We ran GGA-PBEsol on V_{O}⁰ in PdBaSbO₆ [P312, No. 149] (27-atom supercell) and found that its density of states within about 0.4 eV of the Fermi energy is 0.548 states/eV per atom.
We ran GGA-PBEsol on As_{Pt} in damiaoite (In₂Pt) (sublattice concentration 1/8) and found that its substitution energy is 0.99 eV.
When Mg3WO6 [R-3] is calculated with GGA-PBEsol, the stiffness matrix element C13 is 95.81 GPa, the stiffness matrix element C33 is 200.9 GPa, the stiffness matrix element C44 is 75.73 GPa and the Hill-averaged Poisson ratio is 0.290.
When Ta substituting for W in WN2 [Fd-3m] (1 in 8) is calculated with DFT-LDA (remark: doubtful: it includes the strain energy of another functional's geometry), the substitution energy is -0.06 eV.